Compound  Space group  System  Theory  Remark  Formation enthalpy [eV]
Zn2AgPd8  C2/m  neutral V(Pd) (site 2 of 4), pure-element reservoirs, 33-atom supercell  WC  doubtful: it includes the strain energy of another functional's geometry  1.54
In3RuY2  P6_3/mmc  neutral Ru(i), pure-element reservoirs, 36-atom supercell  DFT (PBEsol)  -  2.16
WTa2Ge3Si3  C2  neutral V(Ta), pure-element reservoirs, 27-atom supercell  DFT (r2SCAN)  -  2.47
Mo3TiTe8  Pmm2  neutral F(i), pure-element reservoirs, 24-atom supercell  hybrid DFT (HSE06)  doubtful: it includes the strain energy of another functional's geometry  -2.04